DFT results

Formula	System	Method	Remark	Solute binding energy relative to a substitutional site in bulk Cu, negative if bound [eV]
sulfur in fcc copper at the (111)/(-1-15)[1-10] asymmetric tilt boundary (Σ = 9)	replacing copper 0.7 Å from the grain-boundary plane, one solute atom for every 1.00 nm²	DFT-r2SCAN	this method missed its lab check	-0.39